rock-salt YSe in Fm-3m
functional: hybrid DFT (HSE06)
density of states within about 0.2 eV of the Fermi level: 0.448 states/eV per atom
mean Fermi velocity: 9.394 10⁵ m/s

face-centered cubic Ru
functional: MS2
density of states within about 0.2 eV of the Fermi level: 1.026 states/eV per atom
mean Fermi velocity: 6.986 10⁵ m/s

TiNi2Si6 in P-3m1, -3% biaxial strain in the (0001) plane
functional: r²SCAN+rVV10
density of states within about 0.2 eV of the Fermi level: 0.339 states/eV per atom

TaPtCoZn in F-43m
functional: rMS-RPBEl
remark: not the ground state
density of states within about 0.2 eV of the Fermi level: 0.204 states/eV per atom
mean Fermi velocity: 3.489 10⁵ m/s
spin polarisation near the Fermi level: 60.28 %
largest spin moment on one atom: 1.678 μB